r2SCAN+rVV10 run on Si(111):H with one H on every atop site, band of the umbrella of CH3 bonded to N (mixed with the antisymmetric deformation of CH3 bonded to N; 3 modes per cell) at the reacting site after the step Si-H* + Hf(NEtMe)4 → Si-Hf(NEtMe)3* + HNEtMe, in-plane cell area of 1.2 nm² (remark: the product may have lower forms) finished: intensity-weighted ⟨ν̃_harm⟩ = 1442 cm⁻¹